Simulation summary

| Formula | Space group | System | Method | Computed band-gap energy [eV] |
|---|---|---|---|---|
| rhombohedral Na4CdAs2 | R-3m, No. 166 | +1.2% (0001) biaxial strain | evGW0@r2SCAN | 1.38 |